tetragonal AuTi2ScN [P4/mmm] | r2SCAN | cell volume per atom 15 Å3/atom
triclinic C13H8N4O [P-1] | r²SCAN+rVV10 shifted to the HSE06 gap | refractive index in the long-wavelength limit 1.80 | high-frequency dielectric constant 3.24 | RI at 589 nm 1.85 | long-wavelength Δn 0.364 | optical anisotropy Δn (589 nm) 0.407 | Abbe number (νd) 24
monoclinic V2IrKO8 [C2/m] | r2SCAN | K 3p PDOS per atom integrated over occupied states 6.0 | band center ε_3p − EF of occupied K states -11.98 eV | Ir 5d PDOS per atom integrated over occupied states 6.2 | band center ε_5d − EF of occupied Ir states -4.72 eV | V 3d PDOS per atom integrated over occupied states 3.0 | band center ε_3d − EF of occupied V states -4.03 eV
K2IF7 [C2/c] | HSE06 | computed smallest direct gap 5.02 eV | computed SOC-corrected band gap 4.78 eV | computed lowest direct energy gap with spin–orbit effects 4.84 eV